DFT results

When an In atom (bonded to 5 O; to 6 O without the defect; 3.35 Å from the defect) at an O vacancy holding one H (charge -1; as H on metal; the missing O was bonded to 2 In and 1 Ga; nearest metals Ga at 1.5 Å, In at 2.0 Å, In at 2.6 Å, In at 3.2 Å and Ga at 3.2 Å) in indium gallium oxide (amorphous, 2 In per 1 Ga) is calculated with HSE06 on r2SCAN geometries (remark: such values missed their lab check, which had only other elements; a learned potential made the glass; it may ionize in a larger cell; metals trap two of the electrons, and in HSE06 such forms are almost never as stable as charge +1), the quadrupole coupling C_Q of ¹¹⁵In is 373 MHz.
When an In atom (bonded to 6 O; 3.24 Å from the defect) at interstitial H (charge -1; as H on metal; nearest metals Ga at 1.5 Å, Ga at 2.6 Å, Ga at 2.6 Å, In at 2.9 Å and Zn at 3.2 Å) in amorphous mixed oxide of indium, gallium and zinc in the atomic proportions 1:4:1 is calculated with LAK on r2SCAN geometries (remark: such values missed their lab check, which had only other elements; a learned potential made the glass; usually not the lowest form at this charge; includes a lasting rearrangement of the glass), the quadrupole coupling C_Q of ¹¹⁵In is 177 MHz.
When an In atom (neighbours O at 2.06, 2.07, 2.29, 2.40 and 2.49 Å; H at 1.83 Å; nearest metal Ga at 2.99 Å; 1.83 Å from the defect) at interstitial H (charge -1; as H on metal; nearest metals In at 1.8 Å, In at 2.3 Å, In at 2.7 Å, In at 3.0 Å and Ga at 3.2 Å) in amorphous In-Ga-Zn oxide (In:Ga:Zn = 3:1:1) is calculated with HSE06 on r2SCAN geometries (remark: such values missed their lab check, which had only other elements; a learned potential made the glass; usually not the lowest form at this charge), the quadrupole coupling C_Q of ¹¹⁵In is 357 MHz and the field-gradient asymmetry η is 0.81.
When an In atom (bonded to 5 O; to 6 O without the defect; 3.66 Å from the defect) at an O vacancy with one H 2.8 Å away (charge -1; as H on metal; the missing O was bonded to 2 In and 1 Zn; the metals nearest to the vacant site are In at 1.8 Å, Zn at 1.9 Å, In at 2.5 Å, Zn at 2.7 Å and In at 3.6 Å) in indium zinc oxide (amorphous, 5 In per 1 Zn) is calculated with HSE06 on r2SCAN geometries (remark: such values missed their lab check, which had only other elements; a learned potential made the glass; it may ionize in a larger cell; metals trap two of the electrons, and in HSE06 such forms are almost never as stable as charge +1), the quadrupole coupling C_Q of ¹¹⁵In is 312 MHz.
When an In atom (bonded to 6 O at 2.11 to 2.27 Å) in amorphous mixed oxide of indium, gallium and zinc in the atomic proportions 1:2:1 (defect-free, melt-quenched sample 7) is calculated with r2SCAN meta-GGA (remark: such values missed their lab check, which had only other elements; a learned potential made the glass), the quadrupole coupling C_Q of ¹¹⁵In is -124 MHz and the field-gradient asymmetry η is 0.43.
When an In atom (with a share of the trapped electrons; neighbours O at 2.08, 2.09, 2.14 and 2.14 Å; H at 1.98 Å; nearest metal Zn at 3.11 Å; 1.98 Å from the defect) at an O vacancy with one H 3.3 Å away (charge -1; as H on metal; the missing O was bonded to 3 In and 1 Zn; the metals nearest to the vacant site are In at 1.7 Å, In at 2.1 Å, In at 2.5 Å, In at 2.7 Å and Zn at 3.7 Å) in amorphous mixed oxide of indium, gallium and zinc in the atomic proportions 3:1:2 is calculated with LAK on r2SCAN geometries (remark: such values missed their lab check, which had only other elements; a learned potential made the glass; it may ionize in a larger cell; metals trap two of the electrons, and in HSE06 such forms are almost never as stable as charge +1), the quadrupole coupling C_Q of ¹¹⁵In is -134 MHz and the field-gradient asymmetry η is 0.51.
We ran r2SCAN meta-GGA on an In atom (bonded to 5 O at 2.07 to 2.33 Å) in amorphous In-Ga-Zn oxide (In:Ga:Zn = 2:3:1) (defect-free, quenched sample 4) (remark: such values missed their lab check, which had only other elements; a learned potential made the glass) and found that its quadrupole coupling C_Q of ¹¹⁵In is 211 MHz and its field-gradient asymmetry η is 0.25.
When an In atom (bonded to 4 O at 2.01 to 2.14 Å) in indium gallium oxide (amorphous, 1 In per 5 Ga) (defect-free, melt-quenched sample 7) is calculated with HSE06 on r2SCAN geometries (remark: such values missed their lab check, which had only other elements; a learned potential made the glass), the quadrupole coupling C_Q of ¹¹⁵In is -352 MHz.
When an In atom (bonded to 7 O; 3.75 Å from the defect) at an O vacancy holding one H (charge -1; as H on metal; the missing O was bonded to 3 In and 1 Zn; nearest metals Zn at 1.7 Å, In at 1.9 Å, In at 2.0 Å, In at 2.4 Å and Ga at 3.7 Å) in amorphous mixed oxide of indium, gallium and zinc in the atomic proportions 2:1:1 is calculated with HSE06 on r2SCAN geometries (remark: such values missed their lab check, which had only other elements; a learned potential made the glass; it may ionize in a larger cell; metals trap two of the electrons, and in HSE06 such forms are almost never as stable as charge +1), the quadrupole coupling C_Q of ¹¹⁵In is -126 MHz.
We ran r2SCAN meta-GGA on an In atom (bonded to 6 O; 3.43 Å from the defect) at an O vacancy holding one H (charge +1; as H on metal; the missing O was bonded to 4 In; nearest metals In at 2.1 Å, In at 2.2 Å, In at 2.4 Å, In at 2.8 Å and Zn at 3.7 Å) in indium zinc oxide (amorphous, 2 In per 1 Zn) (remark: such values missed their lab check, which had only other elements; a learned potential made the glass; the structure isn't a minimum in HSE06) and found that its quadrupole coupling C_Q of ¹¹⁵In is -242 MHz and its field-gradient asymmetry η is 0.35.
When an In atom (with a share of the trapped electrons; neighbours O at 2.13, 2.16 and 2.22 Å; nearest metal In at 3.09 Å; 1.66 Å from the defect) at an O vacancy (charge 0; the missing O was bonded to 2 In and 2 Zn; nearest metals In at 1.7 Å, In at 2.0 Å, Zn at 2.1 Å, Zn at 2.5 Å and In at 3.6 Å) in indium zinc oxide (amorphous, 1 In per 1 Zn) is calculated with LAK on r2SCAN geometries (remark: such values missed their lab check, which had only other elements; a learned potential made the glass; the sign means little, as η is near 1), the quadrupole coupling C_Q of ¹¹⁵In is -204 MHz and the field-gradient asymmetry η is 0.84.
We ran HSE06 on r2SCAN geometries on an In atom (bonded to 6 O at 2.10 to 2.25 Å) in indium gallium oxide (amorphous, 3 In per 1 Ga) (defect-free, melt-quenched sample 5) (remark: such values missed their lab check, which had only other elements; a learned potential made the glass) and found that its quadrupole coupling C_Q of ¹¹⁵In is 120 MHz.